Computed values

compound; symmetry; case; functional; result
MnTaN; P4/nmm; double counting: following, bands: pbesol, kelvin: 600; PBEsol+DMFT at 600 K, paramagnetic; "paramagnet's gap by DMFT 0.0 eV; mass enhancement by DMFT 4.05; electronic heat capacity coefficient γ by DMFT, per formula unit 67.1 mJ/(mol K²); lasting local moment by DMFT 1.81 μB; instantaneous local moment by DMFT 2.59 μB"
Mg2Cr2S5; Cmc21; -; r2SCAN+rVV10; volume 18.2 Å³ per atom
FeZnGa; P-3m1; -; LDA; twist of the spin spiral, by the generalised Bloch theorem 0 ° per nm
Sr3Ti2TcO9; P-3m1; -; r2SCAN+U; formation energy -3.15 eV per atom